formula	system	theory	remark	¹⁷⁷Hf isotropic hyperfine parameter a_iso [MHz]	¹⁷⁷Hf anisotropic hyperfine parameter b (A∥ = a + 2b) [MHz]
m-HfO2	(S_O + N_O) complex, charge 0, spin 1/2, on the O site with 4 Hf at a mean 2.20 Å and the O site with 3 Hf at a mean 2.08 Å, about C1 symmetry, nucleus: Hf with 6 O at 2.04 to 2.27 Å and 1 S at 2.43 Å, 4.15 Å from the atom with the most spin	HSE06 hybrid DFT	this charge is never the stable one; the isotropic part lacks core polarization	15.7	1.75